Compound & Case & Method & Smallest bond length d(Ge–Ge) [Å] & Length of the longest germanium–germanium bond [Å] \\
\hline
Ge(100)-p(2×2) (clean, buckled dimers) & surface Ge atom (bonded to 3 Ge; 0.8 Å below the surface's top heavy atom; one of 4 alike) & r²SCAN+rVV10 & 2.44 & 2.53 \\